Simulation summary

* Au₅Ag₂Cu(100) surface (I4/mmm), 4.0 Å film: DFT-HSE06 work function 4.91 eV